Calculations on an extra Na atom in amorphous ZnSnO3 (charge +1, mean over cells) with r²SCAN (remark: not checked against measurements; a learned potential made the glass) yield a barrier to migrate 10 Å from its lowest site of 1.95 eV.
With HSE06 on r²SCAN geometries, we obtain for an extra Rh atom in amorphous Al2O3 (charge 0, mean over cells) (remark: not checked against measurements; a learned potential made the glass) a barrier to migrate 10 Å from its lowest site of 2.42 eV.
With r²SCAN+rVV10 on r²SCAN geometries, we obtain for an extra K atom in amorphous Si2N2O (charge +1, mean over cells) (remark: not checked against measurements; a learned potential made the glass; the guest binds to a flaw of the glass in some cells) a barrier to migrate 10 Å from its lowest site of 5.17 eV.
Calculations on K_i in a-SiOCN:H (11% H) (charge +1, mean over cells) with HSE06 on r²SCAN geometries (remark: not checked against measurements; the glass is a bond-switching model) yield a barrier to migrate 10 Å from its lowest site of 1.09 eV.
With PBEsol on r²SCAN geometries, we obtain for interstitial Cu in amorphous Zn₂SiO₄ (charge +1, mean over cells) (remark: not checked against measurements; a learned potential made the glass) a barrier to migrate 10 Å from its lowest site of 1.44 eV.
With PBEsol on r²SCAN geometries, we obtain for an extra Bi atom in organosilicate glass (SiCOH) with two methyl groups to three Si (charge 0, mean over cells) (remark: not checked against measurements; the glass is a bond-switching model) a barrier to migrate 10 Å from its lowest site of 1.09 eV.
Calculations on interstitial Cu in amorphous Si₂N₂O (charge 0, mean over cells) with DD-PBE0 on r²SCAN geometries (remark: not checked against measurements; a learned potential made the glass; charge or spin leaves the guest in some cells; the guest binds to a flaw of the glass in some cells) yield a barrier to migrate 10 Å from its lowest site of 1.84 eV.
With r²SCAN+rVV10 on r²SCAN geometries, we obtain for an Al atom added to borophosphosilicate glass (3 B : 2 P : 14 Si) (charge 0, mean over cells) (remark: not checked against measurements; the glass is a bond-switching model; charge or spin leaves the guest in some cells; a saddle is unconfirmed; a lower path may be missing) a barrier to migrate 10 Å from its lowest site of 5.09 eV.